Computed values

Formula & Space group & System & Functional & Remark & Result \\
\hline
Ti3NiPd2Ge3 & Amm2 & - & r2SCAN & - & density 7.825 g/cm³; mean distance to the nearest neighbour 2.481 Å; lattice constant a 3.726 Å; lattice constant b 11.31 Å; lattice constant c 6.376 Å; mean distance from Pd to its 4 nearest neighbours 2.514 Å \\
SrAgIn2Sn & I4mm & - & r2SCAN+rVV10 & doubtful: it includes the strain energy of another functional's geometry & formation energy -0.44 eV per atom \\
Ta2Nb3Ge & R-3m & - & PBEsol & - & bulk modulus 187 GPa \\
CaTaN2 & R-3m & - & r2SCAN & - & density of states within about 0.2 eV of the Fermi level 0.319 states/eV per atom; mean Fermi velocity 5.950 10⁵ m/s; Drude plasma energy (mean over directions) 5.350 eV; Drude plasma energy (in the basal plane) 5.924 eV; Drude plasma energy (along c) 3.959 eV; resistivity times mean free path, ρλ (mean over directions) 11.53 10⁻¹⁶ Ω m² \\
AuSn2Sb & R-3m & under biaxial strain of +2% in the (0001) plane & HSE06 & without LO-TO splitting & highest zone-center phonon 123 cm⁻¹ \\
Ca2AuPd & Fm-3m & - & HSEsol & doubtful & mean Fermi velocity 8.076 10⁵ m/s \\
CaLaAsTe & R3m & - & PBEsol & - & elastic Debye temperature 257.3 K \\
InAl5P3Bi3 & P3m1 & - & r2SCAN & - & formation energy -0.20 eV per atom \\